RuRh$_3$(0001) surface (space group P6$_3$/mmc), 8.6-Å-thick slab; GAM; electronic DOS in a window of about ±0.2 eV centered on the Fermi energy 1.704 states/eV per atom